{"compound": "amorphous In-Ga oxide (In:Ga = 1:5)", "system": "O atom (bonded to 1 In and 3 Ga; to 1 In and 2 Ga without the defect; 3.96 Å from the defect) at interstitial H (charge -1; as H on metal; nearest metals Ga at 1.5 Å, Ga at 2.6 Å, Ga at 2.7 Å, In at 2.8 Å and Ga at 3.1 Å)", "method": "HSE06 on r²SCAN geometries", "remark": "such values missed their lab check; a learned potential made the glass; usually not the lowest form at this charge; includes a lasting rearrangement of the glass; the sign means little, as η is near 1", "electric quadrupole coupling constant C_Q of the O-17 nucleus [MHz]": 3.12}
{"compound": "amorphous Ga-Zn oxide (Ga:Zn = 1:2)", "system": "O atom (bonded to 2 Ga and 1 Zn; 3.09 Å from the defect) at interstitial H (charge +1; as a hydroxyl; nearest metals Ga at 2.5 Å, Zn at 2.5 Å, Zn at 2.8 Å, Ga at 3.0 Å and Zn at 3.3 Å)", "method": "DFT-r2SCAN", "remark": "such values missed their lab check; a learned potential made the glass; includes a lasting rearrangement of the glass", "electric quadrupole coupling constant C_Q of the O-17 nucleus [MHz]": 5.87, "electric field gradient asymmetry parameter": 0.52}
{"compound": "a-InGaZnO₄ model prepared by cooling at 3 K/ps", "system": "O atom (bonded to 1 In and 3 Zn; 2.66 Å from the defect) at interstitial H (charge +1; as a hydroxyl; nearest metals Ga at 2.4 Å, Zn at 2.5 Å, In at 2.6 Å, In at 3.1 Å and Zn at 3.1 Å)", "method": "DFT-r2SCAN", "remark": "such values missed their lab check; a learned potential made the glass", "electric quadrupole coupling constant C_Q of the O-17 nucleus [MHz]": 3.16, "electric field gradient asymmetry parameter": 0.52}
{"compound": "amorphous GaZnO_x (Ga/Zn = 1/1)", "system": "O atom (bonded to 1 Ga and 2 Zn; 3.84 Å from the defect) at interstitial H (charge -1; as H on metal; nearest metals Zn at 1.6 Å, Ga at 1.8 Å, Zn at 2.4 Å, Ga at 3.0 Å and Zn at 3.1 Å)", "method": "LAK on r²SCAN geometries", "remark": "such values missed their lab check; a learned potential made the glass; usually not the lowest form at this charge; the sign means little, as η is near 1", "electric quadrupole coupling constant C_Q of the O-17 nucleus [MHz]": -3.40}
{"compound": "amorphous In-Ga-Zn oxide (In:Ga:Zn = 1:4:1)", "system": "O atom (bonded to 1 In and 2 Ga; 2.54 Å from the defect) at an O vacancy (charge +2; the missing O was bonded to 2 Ga and 1 Zn; nearest metals Ga at 2.1 Å, Ga at 2.4 Å, Ga at 2.8 Å, Ga at 3.0 Å and Zn at 3.2 Å)", "method": "HSE06 on r²SCAN geometries", "remark": "such values missed their lab check; a learned potential made the glass", "electric quadrupole coupling constant C_Q of the O-17 nucleus [MHz]": 6.44}
{"compound": "amorphous Ga-Zn oxide (Ga:Zn = 5:1)", "system": "O atom (bonded to 3 Ga at 1.82 to 1.95 Å) (the lower in coupling of 2 such), defect-free, quenched sample 3", "method": "HSE06 on r²SCAN geometries", "remark": "such values missed their lab check; a learned potential made the glass", "electric quadrupole coupling constant C_Q of the O-17 nucleus [MHz]": 5.83}
{"compound": "In-Ga-Zn oxide (amorphous, 1:1:4 metal atomic ratio)", "system": "O atom (bonded to 1 In and 2 Zn at 1.92 to 2.07 Å), sample 6, generated by quenching, no defect introduced", "method": "DFT-r2SCAN", "remark": "such values missed their lab check; a learned potential made the glass; the sign means little, as η is near 1", "electric quadrupole coupling constant C_Q of the O-17 nucleus [MHz]": -2.83, "electric field gradient asymmetry parameter": 0.98}
{"compound": "In-Ga-Zn oxide (amorphous, 2:3:1 metal atomic ratio)", "system": "O atom (bonded to 1 In and 2 Ga at 1.86 to 2.24 Å), sample 4, generated by quenching, no defect introduced", "method": "DFT-r2SCAN", "remark": "such values missed their lab check; a learned potential made the glass", "electric quadrupole coupling constant C_Q of the O-17 nucleus [MHz]": 5.73, "electric field gradient asymmetry parameter": 0.48}